First-principles data

When tetragonal Ag2MnGeSe4 [#121] is calculated with HSE06, the enthalpy of formation is -0.5 eV/atom.
We ran r2SCAN+D3(BJ) on monoclinic CuV3O8 [#12] (remark: doubtful: it includes the strain energy of another functional's geometry) and found that its enthalpy of formation is -2.2 eV/atom.
We ran r2SCAN on orthorhombic Ru3Pt2PdNi6 [#25] (remark: doubtful: it includes the strain energy of another functional's geometry) and found that its enthalpy of formation is 0.2 eV/atom.
When trigonal CoAu3In4 [#164] is calculated with PET-OMat-S (machine-learned potential), the enthalpy of formation is -0.1 eV/atom.